| Crystal | Symmetry | System | Functional | Remark | Result |
|---|---|---|---|---|---|
| aminated monoclinic HfO2(001), with 3.8 bridging NH2 and 3.8 bridging OH per nm² | - | C atom (in C5HF6O2; bonded to O and 2 C; one of 2 alike) of reacted hexafluoroacetylacetone (enol) (split into C5HF6O2 (on Hf) and H (on O)), coverage 0.95 per nm² | r2SCAN ΔSCF on r2SCAN+rVV10 geometries | not checked against measurements; the surface is metastable, as it has a lower form; other products may be lower | initial-state part of the C 1s shift (relative to C bonded to O and 2 C in gaseous Hhfac, a mean over 2 such atoms) -1.18 eV |
| α-cristobalite SiO2(101) with 4.9 single silanols per nm² | - | C atom (in C6H18ClGaSbSi2; bonded to 3 H and Si; one of 6 alike) of the adsorbed product of the step O-GaCl2* + Sb(SiMe3)3 → O-GaCl(Sb(SiMe3)2)* + SiMe3Cl (earlier: GaCl3 monomer binds at O-H and loses Cl as HCl), coverage 0.61 per nm² | r2SCAN ΔSCF on r2SCAN+rVV10 geometries | not checked against measurements; the product may have lower forms | initial-state part of the C 1s shift (relative to C bonded to 3 H and Si in gaseous Sb(SiMe3)3) 0.50 eV |
| bare, distorted (100) surface of cubic TaN | - | C atom (bonded to 3 H and C) of intact adsorbed BuSH, θ = 0.65 nm⁻² | r2SCAN ΔSCF on r2SCAN+rVV10 geometries | not checked against measurements; the thin slab distorts; the surface is metastable, as it has a lower form; the slab is probably too thin, so it may be 0.4 eV off | initial-state part of the C 1s shift (relative to C bonded to 3 H and C in gaseous BuSH, after adding the adsorbate-free surface's work function) 0.56 eV |
| bare Co(0001) | - | C atom (in C2H5Zn; bonded to 2 H, C and Zn) of the adsorbed product of the step ZnEt2 → ZnEt* + Et*, coverage 1.19 per nm² | r2SCAN ΔSCF on r2SCAN+rVV10 geometries | not checked against measurements; the product may have lower forms | initial-state part of the C 1s shift (relative to C bonded to 2 H, C and Zn in gaseous ZnEt2, after adding the adsorbate-free surface's work function) 0.92 eV |
| monoclinic ZrO2 | P21/c | C on O's site next to Y on Zr's site, charge +3, on the O site with 3 Zr at 2.05 to 2.16 Å, atom: C with 2 O at 1.30 to 1.33 Å and 2 Zr at 2.45 to 2.62 Å, part of the defect | r2SCAN ΔSCF | such values missed their lab check | initial-state component of the C 1s XPS chemical shift, referenced to the carbon interstitial in the +4 charge state -2.78 eV |
| clean (001) face of TiSi2 in the C54 structure | - | C atom (bonded to 3 H and N; C-N 1.45 Å; one of 4 alike) of intact adsorbed Sn(NMe2)4, θ = 0.64 nm⁻² | r2SCAN ΔSCF on r2SCAN+rVV10 geometries | not checked against measurements; the thin slab distorts; the surface is metastable, as it has a lower form; partly dissociated, with a bond stretched by over 18%; at best metastable, as a reacted form is lower | ΔE_B(C 1s), initial-state part (vs. C bound to 3 H and N in gas-phase Sn(NMe2)4, adsorbate-free surface WF added) 0.12 eV |
| a-Al2O3 functionalized with OH at 7.2 groups/nm² | - | C atom (bonded to O and 2 C; one of 2 alike) of intact adsorbed 2,2,6,6-tetramethyl-3,5-heptanedione (enol), θ = 0.45 nm⁻² | r2SCAN ΔSCF on r2SCAN+rVV10 geometries | not checked against measurements; one small patch, and a learned potential made the glass; the surface is metastable, as it has a lower form | initial-state part of the C 1s shift (relative to C bonded to O and 2 C in gaseous Hthd, a mean over 2 such atoms) 1.27 eV |
| bare Si0.5Ge0.5(100) in the p(2×2) buckled-dimer reconstruction | - | C atom (in C8H13Pt; bonded to H and 2 C; C-C 1.37 to 1.45 Å) of reacted Pt(MeCp)Me3 (split into C8H13Pt (on Ge and Si) and CH3 (on Si)), θ = 0.82 nm⁻² | r2SCAN ΔSCF on r2SCAN+rVV10 geometries | not checked against measurements; one random arrangement of the alloy; other products may be lower | initial-state part of the C 1s shift (relative to C bonded to H, 2 C and Pt in gaseous Pt(MeCp)Me3, a mean over 2 such atoms) 0.99 eV |